DFT results

Ti4SnS10 (space group C2/m)
functional: r2SCAN+D3(BJ)
formation energy: -1.35 eV atom⁻¹

Cu2Zn3Ga3 (space group R32)
functional: PET-OMAD-S (machine-learned potential)
formation energy: -0.01 eV atom⁻¹